{"compound": "S2Se2TaW", "space_group": "P3m1", "system": "iodine-on-selenium substitution (next to 3 W), 1/8 substitution", "method": "r2SCAN+rVV10", "unit cell dimension a [angstrom]": 3.325, "c-axis lattice parameter [angstrom]": 12.61, "mean dopant–neighbour distance over the 3 closest atoms [angstrom]": 2.759, "change in average atomic volume [%]": 0.027}